First-principles data

BaSb2O6 (P-31m), at 300 K by r²SCAN → phonon frequency below which 50% of the heat is carried for a grain size of 100 nm 87 cm-1, phonon frequency below which 90% of the heat is carried for a grain size of 100 nm 293 cm-1
hexagonal NiSe (P63/mmc), at 600 K by r²SCAN → phonon frequency below which 50% of the heat is carried for a grain size of 100 nm 100 cm-1, phonon frequency below which 90% of the heat is carried for a grain size of 100 nm 163 cm-1
barium strontium iron oxide Ba$_2$SrFe$_2$O$_6$ (I4/mmm), at 300 K by r²SCAN+U → phonon frequency below which 50% of the heat is carried for a grain size of 100 nm 73 cm-1, phonon frequency below which 90% of the heat is carried for a grain size of 100 nm 332 cm-1
SnP2N4 (Cmm2), at 600 K by r²SCAN → phonon frequency below which 50% of the heat is carried for a grain size of 100 nm 64 cm-1, phonon frequency below which 90% of the heat is carried for a grain size of 100 nm 370 cm-1
Sr$_4$N$_2$HBr (R-3m), at 300 K by r²SCAN → phonon frequency below which 50% of the heat is carried for a grain size of 100 nm 77 cm-1, phonon frequency below which 90% of the heat is carried for a grain size of 100 nm 150 cm-1
PtSi$_3$P$_2$ (P1), at 300 K by r²SCAN → phonon frequency below which 50% of the heat is carried for a grain size of 100 nm 86 cm-1, phonon frequency below which 90% of the heat is carried for a grain size of 100 nm 186 cm-1
francium nickel aluminum fluoride FrNiAlF$_6$ (Imma), at 300 K by r²SCAN+U → phonon frequency below which 50% of the heat is carried for a grain size of 100 nm 125 cm-1, phonon frequency below which 90% of the heat is carried for a grain size of 100 nm 442 cm-1
Mg2InPN4 (Pmn21), at 600 K by r²SCAN → phonon frequency below which 50% of the heat is carried for a grain size of 100 nm 94 cm-1, phonon frequency below which 90% of the heat is carried for a grain size of 100 nm 319 cm-1
ScI3 (R-3), at 600 K by r²SCAN+rVV10 → phonon frequency below which 50% of the heat is carried for a grain size of 100 nm 32 cm-1, phonon frequency below which 90% of the heat is carried for a grain size of 100 nm 79 cm-1
barium silver platinum oxide Ba$_2$AgPtO$_6$ (I4/m), at 300 K by r²SCAN → phonon frequency below which 50% of the heat is carried for a grain size of 100 nm 52 cm-1, phonon frequency below which 90% of the heat is carried for a grain size of 100 nm 346 cm-1
calcium aluminum selenide CaAl$_2$Se$_4$ (Cccm), at 300 K by r²SCAN+rVV10 → phonon frequency below which 50% of the heat is carried for a grain size of 100 nm 66 cm-1, phonon frequency below which 90% of the heat is carried for a grain size of 100 nm 336 cm-1
La$_4$MgSi$_3$O$_{13}$ (P6$_3$), at 300 K by r²SCAN → phonon frequency below which 50% of the heat is carried for a grain size of 100 nm 56 cm-1, phonon frequency below which 90% of the heat is carried for a grain size of 100 nm 285 cm-1